| formula | case | functional | remark | result |
|---|---|---|---|---|
| the reaction Rh(acac)(cod)* → Rh(acac)* + cod* on Rh(111) precovered with 5.7 NH per nm² | 1.57 nm² cell, acac: acetylacetonate, cod: 1,5-cyclooctadiene | harmonic transition-state theory on RPBE//rev-vdW-DF2 | any barrier to entering the layer is left out; only an estimate, as no saddle converged; may be too fast, as any rise to the separated fragments isn't counted | log10 of the reactive sticking coefficient at 300 °C, neglecting site blocking by the layer -29.6 |
| the reaction Ir(acac)(CO)2* → Ir(CH3C(O)CC(CH3)O)(CO)2* + H* on Ir(211) precovered with 4.4 Al per nm² | 1.82 nm² cell, acac: acetylacetonate | harmonic transition-state theory on optB88-vdW//rev-vdW-DF2 | the same calculation in rev-vdW-DF2 missed its lab check on clean surfaces' barriers; only an estimate, as no saddle converged; may be too fast, as any rise to the separated fragments isn't counted | log10 of the probability of reaction per surface impingement from the gas at 300 °C 0.0 |
| the reaction RuCl2(CO)3* → RuCl(CO)3* + Cl* on Ru(0001) precovered with 7.9 NH per nm² | 1.02 nm² cell | harmonic transition-state theory on optB88-vdW//rev-vdW-DF2 | the same calculation in rev-vdW-DF2 missed its lab check on clean surfaces' barriers; the barrier may be too high, as the path starts above the reactants' lowest state; the layer rearranges into a higher form than its reference, and a lower one may exist; may be too fast, as any rise to the separated fragments isn't counted | log10 of the reactive sticking coefficient at 300 °C, neglecting site blocking by the layer 0.0 |
| bond-breaking step HCOOH* → HCOO* + hydrogen adatom on molybdenum (321) with a preadsorbed (CH3)3CN density of 3.0 nm⁻² | 1.67 nm² cell | harmonic transition-state theory on optB88-vdW//rev-vdW-DF2 | the same calculation in rev-vdW-DF2 missed its lab check on clean surfaces' barriers; the layer has a lower arrangement that the search missed; counts from the reactant's rearranged layer; the search may have missed a lower arrangement of the layer; any barrier to entering the layer is left out | log10 of the reactive sticking coefficient at 300 °C, neglecting site blocking by the layer 0.0 |